Calculated properties

Formula, Symmetry, Functional, IP [eV]
MnGaO3(001) surface, "P-1, triclinic", DFT-r2SCAN, 5.28
copper bismuth oxide(001) surface, "P-1, triclinic", r2SCAN+U+rVV10, 5.09